{"compound": "LaCu2Ga3", "space_group": "P6/mmm", "system": "-1.6% biaxial strain in the (10-10) plane", "method": "PET-OMat-S (machine-learned potential)", "E(ε) − E(0) [meV per atom]": 5.260, "average in-plane stress (tensile positive) [GPa]": -3.014}